Simulation summary

1. SrSbO3 (C2/m), on the lattice of SrBiO3: HSE theoretical band-gap energy 1.79 eV
2. Au2AlGaSSe3 (P1): GW (G0W0@r2SCAN) theoretical band-gap energy 2.31 eV